Calculated properties

1. ZnSn2CaO4 (space group I4mm, no. 107), (001)-plane biaxial strain: +2%, cell clamped out of plane: PET-OMAD-S+D3(BJ) (machine-learned potential) energy relative to the unstrained cell 6.556 meV/atom, mean in-plane stress, positive in tension 3.024 GPa
2. MgZnTe2 (space group P3m1), +0.8% biaxial strain in the (0001) plane: GGA-PBEsol (remark: doubtful) static permittivity 9.9
3. MnIrSb (space group F-43m, no. 216), using the NiMnSb cell parameters: r²SCAN density of states within about 0.2 eV of the Fermi level 0.376 states/eV per atom, mean Fermi velocity 5.177 10⁵ m/s, spin polarisation near the Fermi level 54.62 %, largest spin moment on one atom 3.301 μB
4. ordered Ge0.5Si0.5O2 (space group P3, no. 143), P3 atomic arrangement with 50% mixed pairs: LAK (remark: doubtful: it includes the strain energy of another functional's geometry) energy relative to the P321 order 1.928 meV/atom